Calculated properties

| compound | system | functional | remark | BE(Si 2p) − mean BE(Si 2p inside defect-free Si) [eV] | initial-state (IS) core-level shift ΔEIS of Si 2p, with the mean binding energy inside the defect-free silicon taken as zero [eV] | final-state relaxation part of the Si 2p chemical shift vs. the average line inside defect-free silicon [eV] |
|---|---|---|---|---|---|---|
| model structure 3 for the SiO2-on-Si(001) system | Si atom (bonded to 4 O at 1.60 to 1.65 Å; 4.8 Å from the defect's centre; 3.0 Å into the amorphous SiO2 from the interface) at interstitial H (charge +1; 4.8 Å into the amorphous SiO2 from the interface) in a stack | PBEsol ΔSCF on HSE06 geometries | atoms' shifts narrowly missed their lab check; one small model of the interface; the frozen core made Si's shifts 12% too large in test molecules; includes this model's interface dipole | 4.20 | 2.08 | 2.12 |